{"formula": "diamond cubic elemental silicon", "sg": "Fd-3m, #227", "case": "Mn–B complex (Mn_i–B_Si), charge 0, spin 2, about Cs symmetry, nucleus: Si with 1 B at 2.08 Å and 3 Si at 2.39 Å, 4.32 Å from the atom with the most spin", "xc": "PBEsol on HSE06 geometries", "net spin within the atom's Voronoi cell [electrons]": 0.019}